Relaxed structures from a DFT study of interstitial Ti at the 90° Shockley partial in Ge (Fd-3m)

They can include metastable forms and reference structures, such as a clean host or a free molecule. Learned potentials proposed many of the starting structures, and made any amorphous part.

The defect in the dipole's cell (Ge576Ti, charge +1, net moment 3 μB), relaxed in r2SCAN:
577
Lattice="19.6782 -19.7375 0.0104 21.9969 19.7375 -0.0297 0 0 16.0607" pbc="T T T"
Ge 20.51 -16.854 0.015
Ge 22.79 -16.016 0.013
Ge 15.739 -13.563 0.01
Ge 22.698 -13.558 0.009
Ge 18.058 -12.735 0.012
Ge 24.976 -12.692 0.007
Ge 11.011 -10.293 0.014
Ge 18.023 -10.268 0.009
Ge 24.948 -10.251 0.004
Ge 20.345 -9.45 0.007
Ge 20.374 -6.988 0.008
Ge 27.27 -6.994 -0.003
Ge 15.733 -6.158 0.002
Ge 22.698 -6.165 0.005
Ge 29.576 -6.191 0.019
Ge 8.614 -6.141 0.008
Ge 15.832 -3.689 0.002
Ge 22.8 -3.703 0.006
Ge 29.613 -3.745 0.029
Ge 3.831 -2.874 0.02
Ge 18.205 -2.879 0.002
Ge 25.132 -2.88 -0.001
Ge 18.519 -0.427 0.009
Ge 1.131 0.417 0.031
Ge 20.854 0.417 -0.011
Ge 35.533 2.819 -0.001
Ge 7.673 2.918 -0.006
Ge 21.139 2.87 0.002
Ge 14.351 3.021 0.017
Ge 30.632 3.586 0.032
Ge 23.484 3.705 0.006
Ge 37.834 3.709 -0.007
Ge 16.652 3.766 0.005
Ge 30.657 6.089 0.01
Ge 16.717 6.202 0.007
Ge 23.606 6.167 -0.003
Ge 33.004 6.938 -0.013
Ge 19.022 7.009 0
Ge 25.946 6.988 0.006
Ge 12.16 9.456 -0.011
Ge 19.046 9.456 0.003
Ge 25.981 9.456 -0.002
Ge 14.46 10.249 0.027
Ge 21.348 10.286 -0.006
Ge 28.318 10.261 0.006
Ge 21.315 12.743 -0.008
Ge 28.292 12.74 -0.007
Ge 16.723 13.505 -0.013
Ge 23.618 13.571 -0.011
Ge 23.525 16.03 -0.013
Ge 18.9 16.835 -0.014
Ge 3.497 -0.411 0.081
Ge 7.951 0.451 0.071
Ge 14.438 12.679 0.064
Ge 31.925 -2.988 0.16
Ge 13.923 0.643 0.276
Ge 32.496 -0.65 0.696
Ge 11.603 0.65 1.304
Ge 34.805 -0.634 1.729
Ge 11.039 3.001 1.841
Ge 12.199 -6.081 1.942
Ge 12.233 -3.576 1.874
Ge 24.334 0.407 1.94
Ge 8.717 7.068 1.937
Ge 17.053 -16.852 2.019
Ge 19.346 -16.012 2.022
Ge 19.239 -13.555 2.016
Ge 26.126 -13.525 1.998
Ge 14.51 -12.792 2.016
Ge 21.541 -12.73 2.014
Ge 14.505 -10.295 2.009
Ge 21.505 -10.273 2.011
Ge 28.378 -10.248 1.983
Ge 16.843 -9.462 2.018
Ge 30.69 -9.493 2.003
Ge 9.841 -9.434 2.023
Ge 23.808 -9.439 2.012
Ge 30.684 -7.074 2.011
Ge 16.875 -6.982 2.021
Ge 23.834 -6.988 2.011
Ge 9.845 -6.924 2.011
Ge 19.22 -6.17 2.017
Ge 26.144 -6.17 2.005
Ge 5.036 -3.686 2.033
Ge 19.325 -3.703 2.021
Ge 26.236 -3.717 2.008
Ge 35.227 -3.023 2.012
Ge 21.673 -2.876 2.011
Ge 28.549 -2.913 2.044
Ge 7.357 -2.824 2.042
Ge 14.677 -2.816 1.987
Ge 28.812 -0.452 1.968
Ge 21.962 -0.421 1.992
Ge 17.49 0.424 2.039
Ge 39.372 0.422 1.986
Ge 4.269 2.888 2.013
Ge 17.709 2.881 2.015
Ge 24.652 2.86 1.994
Ge 34.182 3.533 1.995
Ge 20.029 3.707 2.01
Ge 27.047 3.652 1.987
Ge 6.512 3.77 1.979
Ge 13.266 3.899 1.997
Ge 27.131 6.134 1.996
Ge 34.166 6.055 1.99
Ge 20.142 6.164 2.006
Ge 13.297 6.303 2.011
Ge 29.494 6.923 2.034
Ge 15.606 7.034 2.016
Ge 22.462 6.998 2.003
Ge 29.51 9.429 2.012
Ge 15.612 9.459 2.029
Ge 22.498 9.461 2.003
Ge 17.903 10.281 2.009
Ge 24.817 10.29 2.001
Ge 17.867 12.724 2.009
Ge 24.795 12.755 1.999
Ge 20.153 13.558 2.001
Ge 27.117 13.582 2
Ge 20.055 16.008 1.992
Ge 22.332 16.851 1.992
Ge 22.02 19.312 2.002
Ge 32.973 -6.284 2.106
Ge 15.176 -0.385 2.085
Ge 4.672 0.437 2.087
Ge 31.722 2.762 2.113
Ge 32.962 -3.861 2.167
Ge 7.086 -0.353 2.196
Ge 31.107 0.355 2.417
Ge 11.739 -0.356 3.607
Ge 35.766 0.353 3.829
Ge 11.13 -2.764 3.909
Ge 38.181 -0.438 3.936
Ge 27.663 0.381 3.943
Ge 9.886 3.855 3.862
Ge 9.872 6.278 3.921
Ge 20.522 -16.849 4.027
Ge 22.798 -16.007 4.029
Ge 15.733 -13.581 4.018
Ge 22.694 -13.557 4.022
Ge 18.053 -12.748 4.021
Ge 24.98 -12.727 4.016
Ge 11.01 -10.299 4.026
Ge 18.024 -10.282 4.02
Ge 24.941 -10.283 4.015
Ge 20.346 -9.459 4.019
Ge 27.233 -9.465 3.998
Ge 13.338 -9.426 4.007
Ge 20.377 -6.998 4.018
Ge 27.235 -7.038 4.01
Ge 13.352 -6.921 3.984
Ge 29.544 -6.306 4.015
Ge 22.697 -6.167 4.017
Ge 8.684 -6.052 4.029
Ge 15.714 -6.129 4.026
Ge 29.573 -3.9 4.028
Ge 36.34 -3.774 4.045
Ge 22.799 -3.71 4.014
Ge 15.787 -3.648 4.034
Ge 8.67 -3.531 4.022
Ge 3.802 -2.885 4.029
Ge 18.181 -2.864 4.029
Ge 25.121 -2.886 4.009
Ge 3.479 -0.421 4.035
Ge 25.349 -0.429 3.985
Ge 1.154 0.427 4.009
Ge 20.87 0.416 4.035
Ge 28.178 2.809 4.018
Ge 35.497 2.824 3.974
Ge 14.286 2.908 3.98
Ge 21.151 2.871 4.012
Ge 7.621 3.018 4.014
Ge 16.596 3.712 4.016
Ge 23.497 3.704 3.995
Ge 37.819 3.688 3.986
Ge 16.695 6.165 4.02
Ge 23.617 6.172 4.006
Ge 33.005 6.928 4.008
Ge 19.004 6.986 4.011
Ge 25.96 6.994 3.994
Ge 12.159 7.072 4.015
Ge 19.035 9.436 4.011
Ge 12.153 9.49 4.021
Ge 26 9.473 4.001
Ge 14.466 10.243 4.043
Ge 21.337 10.274 4.01
Ge 28.342 10.299 4.01
Ge 21.307 12.731 4.008
Ge 28.339 12.796 4.003
Ge 16.721 13.522 4.026
Ge 23.608 13.56 4.004
Ge 23.505 16.015 3.998
Ge 18.905 16.848 3.999
Ge 18.497 -0.411 4.087
Ge 14.032 0.447 4.063
Ge 30.65 6.085 4.078
Ge 14.452 12.664 4.078
Ge 31.804 -3.007 4.186
Ge 30.619 3.581 4.152
Ge 8.05 0.63 4.299
Ge 31.25 -0.653 4.719
Ge 10.359 0.641 5.341
Ge 28.931 -0.641 5.748
Ge 39.359 0.411 5.939
Ge 10.919 2.983 5.87
Ge 26.949 3.729 5.937
Ge 17.035 -16.862 6.023
Ge 19.334 -16.025 6.031
Ge 19.23 -13.565 6.032
Ge 26.124 -13.51 6.038
Ge 14.56 -12.737 6.025
Ge 21.533 -12.741 6.031
Ge 14.53 -10.259 6.012
Ge 21.495 -10.284 6.029
Ge 28.385 -10.26 6
Ge 23.798 -9.458 6.022
Ge 30.685 -9.466 6.037
Ge 9.84 -9.436 6.034
Ge 16.863 -9.445 6.024
Ge 16.891 -6.976 6.022
Ge 23.816 -7.01 6.025
Ge 30.683 -7.046 6.042
Ge 9.845 -6.932 6.032
Ge 19.233 -6.168 6.024
Ge 26.122 -6.205 6.018
Ge 12.193 -6.088 6.008
Ge 26.18 -3.768 6.021
Ge 5.018 -3.707 6.026
Ge 19.338 -3.707 6.024
Ge 12.22 -3.585 5.984
Ge 28.482 -3.018 6.007
Ge 21.685 -2.877 6.022
Ge 35.177 -2.924 6.03
Ge 7.319 -2.82 6.019
Ge 34.902 -0.455 5.954
Ge 21.98 -0.426 6.036
Ge 24.317 0.416 6.015
Ge 4.272 2.901 6.027
Ge 17.692 2.873 6.025
Ge 24.597 2.871 6.02
Ge 13.229 3.744 5.997
Ge 20.019 3.701 6.013
Ge 34.329 3.671 6.017
Ge 6.521 3.793 6.042
Ge 34.238 6.147 6.01
Ge 13.265 6.189 6.006
Ge 20.136 6.162 6.018
Ge 27.109 6.194 6.019
Ge 8.732 7.046 5.956
Ge 15.572 6.99 6.029
Ge 22.459 6.991 6.012
Ge 15.594 9.429 6.046
Ge 22.496 9.453 6.014
Ge 29.501 9.46 6.028
Ge 17.895 10.247 6.02
Ge 24.816 10.277 6.009
Ge 17.872 12.688 6.017
Ge 24.789 12.742 6.007
Ge 20.15 13.557 6.013
Ge 27.108 13.565 6.009
Ge 20.062 16.014 6.009
Ge 22.342 16.854 6.007
Ge 22.045 19.32 5.98
Ge 32.981 -6.271 6.091
Ge 32.961 -3.849 6.143
Ge 14.631 -2.814 6.067
Ge 6.804 -0.383 6.128
Ge 4.502 0.434 6.067
Ge 17.314 0.429 6.094
Ge 32.008 2.796 6.14
Ge 29.474 6.97 6.051
Ge 14.889 -0.346 6.203
Ge 32.621 0.386 6.436
Ge 10.228 -0.388 7.619
Ge 27.922 0.335 7.843
Ge 10.852 -2.8 7.915
Ge 36.056 0.38 7.921
Ge 28.125 2.884 7.896
Ge 9.888 3.842 7.911
Ge 20.51 -16.854 8.043
Ge 22.79 -16.016 8.043
Ge 15.745 -13.559 8.037
Ge 22.697 -13.559 8.039
Ge 18.062 -12.732 8.041
Ge 24.976 -12.693 8.037
Ge 11.012 -10.283 8.044
Ge 18.025 -10.266 8.038
Ge 24.948 -10.252 8.033
Ge 13.35 -9.448 8.022
Ge 20.347 -9.449 8.037
Ge 27.25 -9.437 8.008
Ge 13.379 -6.961 8
Ge 20.373 -6.988 8.038
Ge 27.269 -6.997 8.023
Ge 15.733 -6.157 8.031
Ge 22.698 -6.167 8.034
Ge 29.579 -6.205 8.046
Ge 8.613 -6.139 8.038
Ge 29.626 -3.76 8.036
Ge 36.33 -3.8 8.011
Ge 8.529 -3.664 8.027
Ge 15.831 -3.688 8.032
Ge 22.795 -3.706 8.036
Ge 3.831 -2.875 8.05
Ge 18.202 -2.88 8.031
Ge 25.127 -2.884 8.025
Ge 18.513 -0.428 8.038
Ge 25.5 -0.439 7.976
Ge 38.357 -0.437 7.983
Ge 20.844 0.417 8.016
Ge 35.562 2.821 8.008
Ge 7.673 2.919 8.025
Ge 21.123 2.871 8.025
Ge 14.352 3.021 8.046
Ge 23.46 3.714 8.02
Ge 37.857 3.714 8.016
Ge 16.654 3.766 8.033
Ge 16.718 6.201 8.036
Ge 23.598 6.174 8.026
Ge 9.865 6.264 7.965
Ge 12.163 7.037 8.009
Ge 19.022 7.009 8.028
Ge 25.936 6.997 8.026
Ge 33.01 6.95 8.014
Ge 12.16 9.457 8.017
Ge 19.046 9.456 8.032
Ge 25.978 9.463 8.023
Ge 21.348 10.286 8.023
Ge 28.315 10.268 8.036
Ge 21.316 12.742 8.021
Ge 28.291 12.745 8.024
Ge 16.724 13.504 8.015
Ge 23.619 13.569 8.018
Ge 23.525 16.029 8.017
Ge 18.901 16.833 8.015
Ge 3.497 -0.411 8.111
Ge 1.132 0.417 8.061
Ge 7.95 0.451 8.101
Ge 30.657 3.614 8.068
Ge 30.66 6.109 8.052
Ge 14.459 10.253 8.055
Ge 14.437 12.685 8.089
Ge 31.933 -2.995 8.189
Ge 13.922 0.643 8.305
Ge 32.514 -0.656 8.709
Ge 11.603 0.65 9.335
Ge 34.819 -0.638 9.752
Ge 12.232 -3.575 9.905
Ge 11.04 3.002 9.871
Ge 17.057 -16.853 10.05
Ge 19.239 -13.556 10.047
Ge 26.125 -13.526 10.029
Ge 14.525 -12.781 10.045
Ge 21.541 -12.731 10.044
Ge 14.51 -10.286 10.039
Ge 21.503 -10.275 10.041
Ge 28.378 -10.249 10.013
Ge 16.848 -9.457 10.048
Ge 30.691 -9.497 10.034
Ge 23.807 -9.443 10.043
Ge 30.687 -7.078 10.041
Ge 23.829 -6.993 10.042
Ge 9.844 -6.921 10.041
Ge 19.22 -6.17 10.047
Ge 26.142 -6.185 10.034
Ge 12.199 -6.08 9.972
Ge 26.212 -3.731 10.037
Ge 35.235 -3.027 10.043
Ge 21.667 -2.879 10.04
Ge 14.677 -2.815 10.018
Ge 28.825 -0.559 9.999
Ge 21.944 -0.423 10.021
Ge 24.309 0.405 9.969
Ge 39.374 0.42 10.016
Ti 29.17 2.013 10.042
Ge 4.266 2.888 10.044
Ge 17.708 2.881 10.046
Ge 24.578 2.86 10.022
Ge 34.262 3.571 10.009
Ge 20.026 3.708 10.041
Ge 26.915 3.712 10.001
Ge 6.51 3.77 10.01
Ge 13.269 3.899 10.028
Ge 34.178 6.085 10.018
Ge 20.139 6.165 10.037
Ge 27.111 6.171 10.027
Ge 13.297 6.304 10.041
Ge 15.607 7.034 10.045
Ge 22.457 7.002 10.035
Ge 8.717 7.067 9.968
Ge 29.505 9.437 10.043
Ge 22.497 9.463 10.034
Ge 17.903 10.28 10.039
Ge 24.817 10.29 10.032
Ge 17.868 12.723 10.038
Ge 24.794 12.755 10.03
Ge 20.154 13.557 10.031
Ge 27.116 13.584 10.032
Ge 20.056 16.007 10.023
Ge 22.333 16.849 10.022
Ge 22.022 19.311 10.032
Ge 19.349 -16.013 10.053
Ge 9.84 -9.431 10.054
Ge 16.876 -6.979 10.052
Ge 32.975 -6.287 10.137
Ge 5.035 -3.685 10.064
Ge 19.32 -3.703 10.051
Ge 28.549 -3.004 10.073
Ge 7.357 -2.824 10.073
Ge 15.174 -0.384 10.115
Ge 4.671 0.436 10.118
Ge 17.487 0.424 10.069
Ge 29.487 6.932 10.067
Ge 15.612 9.461 10.057
Ge 32.968 -3.864 10.198
Ge 7.085 -0.353 10.226
Ge 31.823 2.753 10.172
Ge 31.226 0.299 10.534
Ge 11.739 -0.355 11.638
Ge 11.13 -2.763 11.94
Ge 35.767 0.351 11.859
Ge 9.886 3.855 11.892
Ge 24.979 -12.729 12.047
Ge 24.938 -10.286 12.046
Ge 20.345 -9.462 12.05
Ge 27.231 -9.471 12.03
Ge 13.341 -9.422 12.038
Ge 20.373 -7.001 12.049
Ge 27.232 -7.045 12.044
Ge 13.353 -6.918 12.015
Ge 29.544 -6.325 12.049
Ge 22.693 -6.174 12.048
Ge 22.788 -3.718 12.043
Ge 25.109 -2.9 12.042
Ge 25.328 -0.447 12
Ge 38.181 -0.438 11.965
Ge 1.152 0.426 12.041
Ge 27.634 0.37 11.986
Ge 35.509 2.822 12.015
Ge 14.288 2.909 12.012
Ge 21.139 2.872 12.05
Ge 7.621 3.018 12.044
Ge 16.599 3.712 12.049
Ge 23.479 3.71 12.041
Ge 37.827 3.688 12.02
Ge 23.61 6.176 12.038
Ge 9.872 6.278 11.952
Ge 33.012 6.938 12.039
Ge 19.004 6.985 12.044
Ge 25.95 7.003 12.036
Ge 12.159 7.072 12.046
Ge 19.035 9.436 12.042
Ge 25.997 9.48 12.037
Ge 21.337 10.274 12.043
Ge 28.34 10.302 12.043
Ge 21.306 12.731 12.039
Ge 28.339 12.798 12.035
Ge 23.608 13.558 12.036
Ge 23.505 16.015 12.03
Ge 18.907 16.848 12.03
Ge 20.518 -16.849 12.06
Ge 22.796 -16.009 12.061
Ge 15.734 -13.581 12.05
Ge 22.693 -13.559 12.053
Ge 18.054 -12.749 12.053
Ge 11.012 -10.291 12.056
Ge 18.023 -10.282 12.051
Ge 8.684 -6.051 12.06
Ge 15.715 -6.128 12.057
Ge 29.578 -3.921 12.085
Ge 36.343 -3.778 12.078
Ge 15.786 -3.647 12.065
Ge 8.671 -3.53 12.053
Ge 3.802 -2.885 12.061
Ge 18.18 -2.864 12.061
Ge 3.478 -0.421 12.067
Ge 18.492 -0.411 12.118
Ge 14.032 0.447 12.094
Ge 20.862 0.416 12.068
Ge 28.04 2.874 12.131
Ge 30.661 6.091 12.091
Ge 16.695 6.165 12.051
Ge 12.153 9.49 12.054
Ge 14.467 10.241 12.073
Ge 14.454 12.662 12.11
Ge 16.723 13.519 12.057
Ge 31.812 -3.04 12.23
Ge 30.627 3.589 12.181
Ge 8.05 0.63 12.33
Ge 31.243 -0.707 12.814
Ge 10.359 0.641 13.372
Ge 28.914 -0.641 13.79
Ge 10.919 2.983 13.9
Ge 14.529 -10.261 14.043
Ge 28.385 -10.261 14.033
Ge 12.194 -6.088 14.039
Ge 12.22 -3.585 14.015
Ge 28.475 -3.021 14.045
Ge 7.319 -2.82 14.049
Ge 34.904 -0.461 13.983
Ge 24.319 0.413 14.042
Ge 39.355 0.411 13.972
Ge 13.229 3.744 14.029
Ge 34.235 6.143 14.042
Ge 13.265 6.189 14.038
Ge 8.732 7.045 13.987
Ge 22.459 6.99 14.049
Ge 22.496 9.453 14.048
Ge 24.816 10.277 14.047
Ge 17.872 12.688 14.05
Ge 24.788 12.742 14.042
Ge 20.149 13.558 14.045
Ge 27.108 13.564 14.041
Ge 20.062 16.015 14.041
Ge 22.342 16.855 14.039
Ge 22.042 19.321 14.011
Ge 17.028 -16.863 14.064
Ge 19.329 -16.026 14.067
Ge 19.228 -13.567 14.064
Ge 26.123 -13.51 14.069
Ge 14.558 -12.74 14.056
Ge 21.532 -12.742 14.063
Ge 21.493 -10.285 14.061
Ge 23.796 -9.46 14.053
Ge 30.685 -9.467 14.071
Ge 9.842 -9.437 14.066
Ge 16.862 -9.446 14.055
Ge 16.89 -6.977 14.052
Ge 23.814 -7.012 14.057
Ge 30.683 -7.047 14.083
Ge 9.845 -6.933 14.063
Ge 32.984 -6.282 14.127
Ge 19.232 -6.169 14.055
Ge 26.12 -6.209 14.051
Ge 26.175 -3.773 14.055
Ge 5.017 -3.707 14.058
Ge 19.337 -3.708 14.054
Ge 21.684 -2.878 14.054
Ge 35.178 -2.928 14.062
Ge 14.632 -2.814 14.099
Ge 21.98 -0.427 14.063
Ge 4.502 0.434 14.098
Ge 17.315 0.429 14.128
Ge 4.272 2.901 14.058
Ge 17.693 2.874 14.062
Ge 24.599 2.869 14.052
Ge 20.021 3.701 14.055
Ge 26.951 3.729 14.13
Ge 34.322 3.666 14.051
Ge 6.521 3.793 14.073
Ge 20.136 6.162 14.052
Ge 27.112 6.193 14.05
Ge 15.572 6.989 14.06
Ge 29.479 6.963 14.075
Ge 15.594 9.428 14.078
Ge 29.503 9.455 14.055
Ge 17.895 10.247 14.052
Ge 32.967 -3.864 14.191
Ge 6.804 -0.383 14.159
Ge 14.89 -0.346 14.234
Ge 32.004 2.781 14.163
Ge 32.631 0.375 14.484
Ge 10.228 -0.389 15.65
Ge 10.852 -2.801 15.946
Ge 27.939 0.34 15.894
Ge 9.888 3.842 15.941
Ge 27.25 -9.434 16.04
Ge 13.378 -6.964 16.03
Ge 36.33 -3.799 16.045
Ge 25.515 -0.436 15.993
Ge 38.349 -0.435 16.016
Ge 36.046 0.38 15.957
Ge 28.221 2.805 16.03
Ge 9.865 6.263 15.996
Ge 12.163 7.036 16.04
Ge 13.348 -9.452 16.053
Ge 8.529 -3.665 16.058
